Calculated properties

r2SCAN on HSE06 geometries run on baddeleyite (ZrO2), Os_Zr defect, charge 0, spin 1, about C1 symmetry, nucleus: Zr with 7 O at 2.04 to 2.31 Å, 3.41 Å from the atom with the most spin (remark: hardly checked against measurements for such a metal; the isotropic part is numerically unsure by about 3 MHz; the isotropic part lacks core polarization; in a test radical the isotropic part was over 25% off the all-electron value) finished: isotropic ⁹¹Zr HFCC = -6.00 MHz